First-principles data

amorphous Si56Mg20Y16Ti8 oxynitride with 17% N
functional: hybrid DFT (HSE06)
remark: a learned potential made the glass
theoretical bandgap energy with band tails included: 3.99 eV

a-Sb–Te–Se (40 at.% Sb, 28 at.% Te and 32 at.% Se)
functional: r²SCAN with HSE06's shift
remark: a learned potential made the glass
index of refraction at 1550 nm: 4.103

amorphous Sb48Ge10Te27Se15
functional: r²SCAN+rVV10
remark: a learned potential made the glass
material density: 5.718 g cm⁻³
modulus of elasticity in tension: 24.4 GPa
mean coordination number ⟨r⟩: 2.81
average bond length: 2.789 Å
formation energy per atom: 0.00702 eV atom⁻¹

a-LaTaHfAlOx (La:Ta:Hf:Al = 47:33:14:6)
functional: DFT (r2SCAN)
remark: a learned potential made the glass
zero-frequency dielectric constant: 20.8